{"compound": "CrRh4", "space_group": "I4/m", "method": "PBEsol", "bulk modulus K [GPa]": 260}
{"compound": "Be2Zn3SSe4", "space_group": "R3m, no. 160", "method": "SevenNet-0 (machine-learned potential)", "bulk modulus K [GPa]": 66}
{"compound": "Rb2K3AgO2Te", "space_group": "Pmm2, no. 25", "method": "MACE-MPA-0 (machine-learned potential)", "bulk modulus K [GPa]": 22}
{"compound": "VMn3Sn2C2", "space_group": "P3m1, no. 156", "method": "PET-OMat-S (machine-learned potential)", "bulk modulus K [GPa]": 122}